Calculated properties

With hybrid DFT (HSE06), we obtain for orthorhombic NiPdCo2Ru4 (space group Amm2, #38) a net magnetic moment of 1.17 μB per atom.